Q: What does DFT (LDA) give for fluorite CeO2?
A: The formation enthalpy is -3.84 eV/atom.
Experiment gives it a formation enthalpy of -1089 kJ/mol (fluorite, 298 K).

Q: What does DFT-HSE06 give for a sheet of VSe2 (-1% biaxial strain in its plane)?
A: The electron affinity χ is 5.06 eV.

Q: What does r²SCAN+rVV10 give for WZrSe4 [P3m1]?
A: The formation enthalpy is -0.87 eV/atom.

Task: estimate the GFN1-xTB (tight binding) result for InGa2AlP4 [Pm] (-1% uniaxial strain along [001]).
Answer: average volume per atom 22.8 Å^3/atom

Q: What does DFT-PBE give for ZnGeNAs [P3m1] (under 7.5 GPa pressure)?
A: The average volume per atom is 16.0 Å^3/atom.

Task: estimate the revPBE result for HfTiNbN3 [I4mm] (ε_biax = +3% in the (110) plane).
Answer: DOS near E_F (about ±0.2 eV) 0.355 states/eV per atom

Task: estimate the DFT (LDA) result for ordered W0.5Mo0.5STe [P-6m2] (remark: doubtful).
Answer: Voigt–Reuss–Hill shear modulus 42.27 GPa, Young's modulus (Voigt–Reuss–Hill average) 100.5 GPa, C11 198.4 GPa, C12 44.81 GPa, C13 12.65 GPa and C33 53.16 GPa

Task: estimate the PBE0@PBE result for NaMgAlO3 [C2/c].
Answer: computed lowest direct bandgap 5.048 eV

Task: estimate the PBE+U result for LiMgCrF6 [P321].
Answer: formation enthalpy -3.37 eV/atom

Q: What does rev-vdW-DF2 give for PAsO4 [Pnma] (-2.4% biaxial strain in the (001) plane, other dimensions held)?
A: The electron effective mass is 1.10 m_0.

Q: What does GW (G0W0@PBE) give for ordered Mg0.5Cd0.25Zn0.25O [P3m1] (under +4.5% shear between [1-100] and [0001])?
A: The computed lowest direct bandgap is 2.056 eV.

Q: What does PET-OMAD-S (machine-learned potential) give for ordered Cs0.5Na0.5Cl0.5I0.5 [R3m]?
A: The minimum optical phonon frequency ω_min at the Γ point (imaginary modes negative) is 50.52 cm-1.